Calculated properties

compound, space group, functional, result
Co₂LaGeB, "I4mm, #107", DFT (r2SCAN), Co quadrupolar coupling magnitude 13.9 MHz; highest ν_NQR(Co) 2.78 MHz; electric field gradient V_zz at Ge -1.03 ×10²¹ V/m²; EFG asymmetry (Ge) 0.00; Ge quadrupolar coupling magnitude 4.89 MHz; highest ν_NQR(Ge) 0.815 MHz
In₄ZnIr, "I4/mcm, #140", DFT (r2SCAN), In quadrupolar coupling magnitude 201 MHz; highest ν_NQR(In) 32.6 MHz
ScMoAl, Imma, DFT (r2SCAN), Mo quadrupolar coupling magnitude 4.68 MHz; highest ν_NQR(Mo) 1.39 MHz; electric field gradient V_zz at Al 3.71 ×10²¹ V/m²; EFG asymmetry (Al) 0.78; Al quadrupolar coupling magnitude 13.1 MHz; highest ν_NQR(Al) 3.61 MHz
K2SrPbF8, P2/m, DFT (r2SCAN), Sr quadrupolar coupling magnitude 64.6 MHz; highest ν_NQR(Sr) 10.5 MHz; electric field gradient V_zz at Pb 28.7 ×10²¹ V/m²; EFG asymmetry (Pb) 0.19
rhombohedral pyrochlore Zn₂La₃Sb₃O₁₄, -, DFT (r2SCAN), Sb quadrupolar coupling magnitude 203 MHz; highest ν_NQR(Sb) 60.8 MHz
CuAmOS, P4/nmm, DFT (r2SCAN), O quadrupolar coupling magnitude 0.086 MHz; highest ν_NQR(O) 0.026 MHz; electric field gradient V_zz at S -1.08 ×10²¹ V/m²; EFG asymmetry (S) 0.00; S quadrupolar coupling magnitude 1.80 MHz; highest ν_NQR(S) 0.902 MHz
CoNiMgO₄, "Imma, #74", r2SCAN+U, Ni quadrupolar coupling magnitude 31.2 MHz; highest ν_NQR(Ni) 15.7 MHz; electric field gradient V_zz at Co 2.51 ×10²¹ V/m²; EFG asymmetry (Co) 0.08; Co quadrupolar coupling magnitude 25.5 MHz; highest ν_NQR(Co) 5.46 MHz
MnMgB₂O₅, "P1̄, #2", r2SCAN+U, Mn quadrupolar coupling magnitude 19.7 MHz; highest ν_NQR(Mn) 5.87 MHz